Simulation summary

AgCrTiS4 in I212121, neutral Ag vacancy, 28-atom cell by LDA (remark: doubtful: the moment doesn't fit the electron count, so bands are partly filled on this k-mesh) => net spin moment of the cell 11.12 μB, largest spin moment on one atom 2.982 μB
2H-WTe2, tungsten-site manganese (MnW), substituted fraction x = 1/8 by r²SCAN => net spin moment of the cell 1 μB, largest spin moment on one atom 3.453 μB
TiMnO4 in P21/c, neutral oxygen monovacancy (VO) (next to 2 Mn and 1 Ti), supercell size: 36 atoms by PBEsol => net spin moment of the cell 0.000 μB, largest spin moment on one atom 2.842 μB
Pb3TiO5 in P21, lead-site silver (AgPb) (site 2 of 3), 8.33% Ag doping by rMS-RPBEl => net spin moment of the cell 1 μB, largest spin moment on one atom 0.437 μB
TlCrC2O6 in R-3, neutral carbon monovacancy (VC), supercell size: 30 atoms by r²SCAN => net spin moment of the cell 5 μB, largest spin moment on one atom 1.501 μB
CaZrTi2O7 in C2, oxygen-site fluorine (FO) (site 3 of 4), substituted fraction x = 1/21 by r2SCAN+D3(BJ)-ATM => net spin moment of the cell 1 μB, largest spin moment on one atom 0.641 μB
NaRhSe2 in R-3m, neutral Rh-on-Na antisite, 28-atom cell by AM05 => net spin moment of the cell 1.998 μB, largest spin moment on one atom 1.079 μB
Ba5Sb4 in P21/c, Pb substituting for Sb (7-fold site), 1 in 16 by PBEsol+D3(BJ) (remark: doubtful: the moment doesn't fit the electron count, so bands are partly filled on this k-mesh) => net spin moment of the cell 0.751 μB, largest spin moment on one atom 0.393 μB
scheelite-type BaMoO4 in I41/a, molybdenum-site silver (AgMo), substituted fraction x = 1/4 by r²SCAN => net spin moment of the cell 3 μB, largest spin moment on one atom 0.754 μB
Ge4SSe3, Sb substituting for Ge (site 1 of 3) in a sheet, 1 in 16 by PBEsol (remark: doubtful: the moment doesn't fit the electron count, so bands are partly filled on this k-mesh) => net spin moment of the cell 0.500 μB, largest spin moment on one atom 0.084 μB
Ba5Nb4O15 in P-3m1, Re substituting for Nb (6-fold site), 1 in 4 by r²SCAN => net spin moment of the cell 2 μB
VCoSi in R-3m, neutral interstitial hydrogen (H_{i}), supercell size: 24 atoms by r2SCAN+rVV10 => net spin moment of the cell 1 μB, largest spin moment on one atom 0.797 μB
Cu2HgSnTe4 in I-42m, tin-site cobalt (CoSn), substituted fraction x = 1/4 by r2SCAN+rVV10 (remark: doubtful: the moment doesn't fit the electron count, so bands are partly filled on this k-mesh) => net spin moment of the cell 1.864 μB, largest spin moment on one atom 2.119 μB
TiSn3S8 in P-3m1, sulfur-site bromine (BrS) (site 3 of 4), substituted fraction x = 1/24 by r2SCAN+D3(BJ) (remark: doubtful: the moment doesn't fit the electron count, so bands are partly filled on this k-mesh) => net spin moment of the cell 0.625 μB, largest spin moment on one atom 0.088 μB
FeVO4 in I-4m2, neutral vanadium on the iron site, supercell size: 24 atoms by r²SCAN (remark: doubtful: the moment doesn't fit the electron count, so bands are partly filled on this k-mesh) => net spin moment of the cell 4.486 μB, largest spin moment on one atom 3.726 μB
Rb2Mn3Se4 in Ibam, neutral manganese interstitial (Mn_{i}), supercell size: 36 atoms by r2SCAN+rVV10 (remark: not the ground state) => net spin moment of the cell 63 μB, largest spin moment on one atom 4.498 μB